zinc-blende Ge0.5Si0.5, Cr_Si, ordered supercell, q = 0, 2 unpaired spins, defect density 1e20 cm⁻³ by r²SCAN + T-matrix and Boltzmann transport (remark: this method missed its lab check; leaves out scattering by the defect's spin or reorientation; the real, disordered material conducts heat much less well) => ⟨τ_ph-def⁻¹⟩ at 0.5 THz (IFC perturbation only) 0.024 ns⁻¹, ⟨τ_ph-def⁻¹⟩ at 1 THz (IFC perturbation only) 0.42 ns⁻¹, ⟨τ_ph-def⁻¹⟩ at 1.5 THz (IFC perturbation only) 2.7 ns⁻¹, ⟨τ_ph-def⁻¹⟩ at 2 THz (IFC perturbation only) 16 ns⁻¹, ⟨τ_ph-def⁻¹⟩ at 3 THz (IFC perturbation only) 100 ns⁻¹, ⟨τ_ph-def⁻¹⟩ at 4 THz (IFC perturbation only) 67 ns⁻¹
cubic boron arsenide in No. 216, magnesium on a boron site at a coherent twin boundary (CTB) on (111), rotation twin, charge state -1, relative to the same bulk site on the lower-energy side of the polar boundary by r²SCAN (VASP) (remark: not checked against measurements; uncertain by about 0.005 eV from the potential step across the fault) => site energy at 1.1 Å from the fault center toward the anion face (hexagonal stacking) -0.085 eV, E_seg (cubic stacking, 1.7 Å from the fault midplane toward the cation face) -0.146 eV, E_site (cubic stacking, 3.8 Å from the fault midplane toward the anion face) 0.072 eV, E_seg (cubic stacking, 4.5 Å from the fault midplane toward the cation face) 0.014 eV, E_site (cubic stacking, 6.6 Å from the fault midplane toward the anion face) 0.028 eV
[Al(C2H5O7P2)(H2O)4](aq), octahedral, singlet, ligand bound by 2 phosphoryl O, protonated at alcohol O and phosphoryl O; ligand, in any protonation state: 1-hydroxyethane-1,1-diphosphonate by B3LYP-D4/C-PCM with no outer waters => length of the O–H bond to the most positive H atom 0.972 angstrom, zero-point energy (ZPE) 525.9 kJ mol⁻¹, number of atoms directly bonded to the aluminum atom 6
the third transition state in the aqueous cleavage of the Si-Sb bond of SiH2(OH)-SbH2 (a cluster model of antimony-doped silicon) by OH⁻, 3 further explicit waters, etchant at 1 mol/L, associative path; at this point: H transfer by ωB97M-V/SMD//B3LYP-D4 => net atomic charge of the silicon centre from intrinsic atomic orbitals 1.34 e, IAO charge on the leaving Sb -0.15 e
bare RuAl(110), I atom (bonded to Ti, and to Ru of the surface) of intact adsorbed TiI4, coverage 1.00 per nm² by RPBE ΔSCF on r²SCAN+rVV10 geometries (remark: its lab check passed, but had no case like this; partly dissociated, with a bond stretched by over 18%; at best metastable, as a reacted form is lower) => Fermi-referenced I 3d5/2 XPS binding energy calibrated to a single measured peak 619.57 eV
CuAu-I ordered InGaAs2 in P-4m2, interstitial H, In and Ga in alternate (001) planes (the real alloy is mostly random), charge +1, atom: In with 4 As at 2.61 to 2.65 Å, 4.2 Å from the defect by r2SCAN => net Bader charge on In in the ground state 0.71 e, shift in the QTAIM atomic charge of In from its value in the defect-free crystal 0.00 e
β-Ga2O3 in C2/m, Cr on Ga's site, on the Ga site with 6 O neighbours at a mean 2.00 Å, net spin 2 μB at charge +1 and 3 μB at charge 0 by HISS (remark: such values missed their lab check) => vertical PL energy, conduction band electron captured by the defect at q = +1 2.91 eV, vertical optical ionization energy, electron to the conduction band, initial charge state 0 5.06 eV
silicon, Au_Si-B_Si, charge +1, C3v symmetry, local vibrational mode: the only one, 2-fold degenerate by r2SCAN => ν_harm 597 cm^-1, vibrational wavenumber in the harmonic approximation using a cell with 64 sites and a single k point 628 cm^-1, harmonic local-mode frequency with boron-10 substituted for the defect's boron-11 atom 619 cm^-1
an O vacancy near the interface of nitrided SiO2 on Si(001), 0.2 Å into the amorphous SiO2 from interface 1, total charge 0, reaction: Si-Si + H2 → Si-H + H-Si by r²SCAN+rVV10 + transition-state theory with a kT/h prefactor (remark: one path at one site in one model; an end point may not be fully relaxed; not checked against measurements) => order of magnitude, log10(k/s⁻¹), of the forward rate with zero-point vibrational energy correction at 125 °C -4.2, order of magnitude, log10(k/s⁻¹), of the forward rate with zero-point vibrational energy correction at 400 °C 3.0, log10 k_r (s⁻¹, ZPE-corrected, T = 125 °C) -7.3, log10 k_r (s⁻¹, ZPE-corrected, T = 400 °C) 1.2
amorphous In-Ga-Zn oxide (In:Ga:Zn = 3:1:1), O atom (bonded to 3 In and 1 Ga; 3.45 Å from the defect) at an O vacancy (charge 0; the missing O was bonded to 2 In and 2 Zn; nearest metals In at 1.8 Å, Zn at 2.0 Å, Zn at 2.1 Å, In at 2.4 Å and Zn at 3.2 Å) by LAK on r²SCAN geometries (remark: such values missed their lab check; a learned potential made the glass) => electric quadrupole coupling constant C_Q of the O-17 nucleus -1.55 MHz
bare, unpassivated amorphous Al2O3, Al atom (in C2H6Al; bonded to 2 C, and to 2 O of the surface) of reacted AlMe2Cl (split into C2H6Al (on Al and O) and Cl (on Al)), surface concentration Γ = 0.90 nm⁻² by r²SCAN on r²SCAN+rVV10 geometries (remark: one small patch, and a learned potential made the glass; other products may be lower) => net Bader charge of the aluminum atom in the ground state 2.37 e, Bader charge of Al with the core hole (hole charge included) 2.56 e, Bader electrons gained by the adsorbate upon core-hole creation (overestimates the charge transfer) 0.28
Al(N(CH3)2)2(acac)* dissociation into Al(N(CH3)2)2* and acac* on Al/Ni-terminated NiAl(110), acac: acetylacetonate by rev-vdW-DF2 (remark: the saddle has no imaginary mode on a rigid slab; the barrier may be too low, as DFT didn't follow the whole path; the saddle is mainly another motion than the bond's breaking) => d(Al–O) at the transition state for the bond being cleaved 3.56 angstrom, net Bader charge of the adsorbate at the transition state -0.68 e, ΔZPE‡ (forward) -0.07 eV
low quartz (silicon dioxide), B_Si, N↑ − N↓ equivalent to 2 μB at q = +1 and 1 μB at q = 0, higher-lying local minimum at q = +1 by DD-r²SCAN (remark: the same atoms are lower as another defect; the carrier changes its orbital on the way; from an extrapolated curve; such barriers missed their lab check, and real ones can be far lower) => hole capture barrier E_b (classical, CCD, initial charge state q = 0) 0.00 eV
tellurium-doped Hf0.5Zr0.5O2, antipolar orthorhombic phase (Pbca), dopant concentration 6.25% of cation sites, zero pressure, one Hf15Zr15Te2O64 SQS by r2SCAN (remark: not checked against measurements) => pseudocubic short-axis length 5.046 angstrom, second-longest pseudocubic lattice parameter 5.102 angstrom, longest edge of the pseudocubic cell 5.266 angstrom
amorphous TiO2 with 4.1 OH per 100 Å² of surface, reaction O-H* + Ru(EtCp)(NC4H4) → O-Ru(NC4H4)* + EtCpH (Ru(EtCp)(NC4H4) = (ethylcyclopentadienyl)(pyrrolyl)ruthenium), in-plane cell area 1.46 nm² by r²SCAN+rVV10 (remark: this method missed its lab check on barriers; one patch of a glass that a learned potential made; the saddle may be that of another motion) => activation barrier from the adsorbed state 1.93 eV, apparent barrier (transition state vs. separated reactants) 0.17 eV
bare CoO(100), reaction Co* + TiCl4(g) → [1 Ti in Co's place, with 2 Cl adsorbed]* + CoCl2(g) at a top Co atom (originally bonded to 5 O), 1.42 nm² cell by RPBE//r²SCAN+rVV10 (remark: not checked against measurements; a structure isn't fully relaxed) => reaction energy of the conversion -0.73 eV
amorphous oxide with a metal composition of In:Ga:Zn = 1:1:4, H atom (of a hydroxyl; nearest O at 0.979 and 1.88 Å; its O has Ga at 1.99 Å (which has 5 O), Zn at 2.01 Å (4 O), Zn at 2.18 Å (5 O)) at interstitial H (charge +1; as a hydroxyl; nearest metals Zn at 2.4 Å, Ga at 2.5 Å, Zn at 2.7 Å, Zn at 2.7 Å and Zn at 2.7 Å) by r2SCAN (remark: such values missed their lab check, which had only other elements; a learned potential made the glass; includes a lasting rearrangement of the glass) => C_Q (e²qQ/h) of ²H 0.250 MHz, asymmetry η_Q of the quadrupole coupling tensor 0.01
wurtzite GaN in P63mc, Cr on Ga's site, charge +1, spin 1, about C3v symmetry, nucleus: Ga with 4 N at 1.93 to 1.99 Å, 3.2 Å from the atom with the most spin, mean of 6 alike by r²SCAN on HSE06 geometries (remark: the isotropic part lacks core polarization; in a test radical the isotropic part was over 25% off the all-electron value) => isotropic hyperfine parameter a(⁶⁹Ga) 31.7 MHz, dipolar hyperfine coupling T(⁶⁹Ga) (A∥ = A_iso + 2T) 1.78 MHz
gas-phase reaction BH2Ph → BH + C6H6 by CCSD(T)//PBE0-D3(BJ) (remark: not checked against measurements) => ΔH(298 K) of reaction 360.9 kJ mol⁻¹
substitutional Sb at the Ni site 0.5 Å below the Ni/Si-terminated NiSi(111) surface, axis convention b < a < c by rev-vdW-DF2 (remark: a host atom moved far off its site; metastable, as the impurity lies lower away from the site) => height of Sb relative to the top atomic plane of the clean surface -0.07 angstrom, Sb displacement from the ideal lattice site 0.51 angstrom, nearest Sb–Ni separation 2.63 angstrom, nearest Sb–Si separation 2.79 angstrom, q_Bader(Sb) 0.16 e, largest shift in a host atom's position 1.37 angstrom
CH2CH(CH2)O(a) → CH2CHCH2(a) + O(a) on the Ir(211) facet by r²SCAN+rVV10//rev-vdW-DF2 (remark: not checked against measurements) => reaction energy E_rxn, non-interacting separate adsorbates -1.61 eV
MoO(CH2CHCH2)(a) → MoO(a) + CH2CHCH2(a) on the molybdenum (321) surface by optB88-vdW//rev-vdW-DF2 (remark: this method puts whole depositions too far uphill) => reaction energy E_rxn, non-interacting separate adsorbates -0.42 eV
gas-phase reaction [Ti(nPr)4]2 → 2 Ti(nPr)4 by ωB97M-V//PBE0-D3(BJ) (remark: not checked against measurements; the dimer is a loose pair) => ΔH_diss at 298 K 33.1 kJ mol⁻¹, free energy change ΔG for the reaction at 298 K, 1 bar -28 kJ mol⁻¹, free energy change ΔG for the reaction at 500 K, 1 bar -73 kJ mol⁻¹, free energy change ΔG for the reaction at 700 K, 1 bar -118 kJ mol⁻¹
aluminum nitride, v_N, net magnetization 0 μB (q = +3), 1 μB (q = +2) by HISS (remark: such values missed their lab check) => emission FWHM at 0 K for electron capture in charge state +3 0.60 eV